Simulation summary

With HSE06 ΔSCF on r²SCAN+rVV10 geometries, we obtain for a surface Ti atom (bonded to 6 O; 1.5 Å below the adsorbate-free surface's top heavy atom) beside intact adsorbed SiF4 on hydroxylated anatase TiO2(001), with 4.7 terminal OH per nm² (coverage 0.78 per nm²) (remark: its lab check passed, but had no case like this; the real surface's full reconstruction is left out; less sure for a transition metal in a compound) a core-level Ti 2p3/2 binding-energy shift (relative to the substrate's own line) of -0.12 eV.
With RPBE ΔSCF on r²SCAN+rVV10 geometries, we obtain for a surface Ti atom (bonded to 5 N, and to Br of the adsorbate; 0.1 Å below the adsorbate-free surface's top heavy atom; one of 3 alike) beside reacted SiBr4 (split into Br3Si (on Ti) and Br (on Ti)) on TiN(100) (clean surface) (coverage 0.86 per nm²) (remark: its lab check passed, but had no case like this; other products may be lower) a core-level Ti 2p3/2 binding-energy shift (relative to the substrate's own line) of 0.19 eV.
Calculations on a surface Ti atom (bonded to 8 Si, and to C and Ru of the adsorbate; level with the adsorbate-free surface's top heavy atom; one of 2 alike) beside intact adsorbed RuCp2 on clean C54-TiSi2(001) (coverage 0.64 per nm²) with RPBE ΔSCF on r²SCAN+rVV10 geometries (remark: its lab check passed, but had no case like this; the thin slab distorts; the surface is metastable, as it has a lower form; partly dissociated, with a bond stretched by over 18%; a bond of the surface opens) yield a core-level Ti 2p3/2 binding-energy shift (relative to the substrate's own line) of 0.60 eV.